HISS run on monoclinic HfO2 (P21/c), Mo on Hf's site, net spin 1 μB at charge -3 and 0 μB at charge -4, in a metastable form at charge -3 (remark: one charge is never the lowest (negative U); such values missed their lab check) finished: vertical photoionization energy (electron release from charge -4) = 1.16 eV